First-principles data

SevenNet-0 (machine-learned potential) predicts that MoCoPt2 (space group Cmcm, orthorhombic) has a bulk modulus B0 of 228 GPa. PBEsol gives Ti6PdSn2 (space group P-62m, hexagonal) a bulk modulus B0 of 129 GPa. PBEsol gives LiHfCu4 (space group F-43m, cubic) a bulk modulus B0 of 130 GPa. MACE-MPA-0 (machine-learned potential) predicts that BeInAlTe2Se2 (space group C2) has a bulk modulus B0 of 40 GPa. PBEsol gives Mo2RuCu (space group P4mm, tetragonal) a bulk modulus B0 of 264 GPa. r²SCAN+D3(BJ) gives Hf2SnSe4Te2 (space group C2/m) a bulk modulus B0 of 28 GPa. MACE-MPA-0 (machine-learned potential) predicts that Ga4Al3P4As3 (space group R3m) has a bulk modulus B0 of 82 GPa. PET-MAD-S 1.6 (machine-learned potential) gives NbRuCu2 (space group P4/mmm, tetragonal) a bulk modulus B0 of 180 GPa.